Calculated properties

* BiNbO4 (Cmc2_1, #36): r2SCAN+rVV10 magnetic moment 0.00 μB per atom
* RbInS2 (I4/mcm, #140): r²SCAN mass that the first step takes up as O2 8.1 %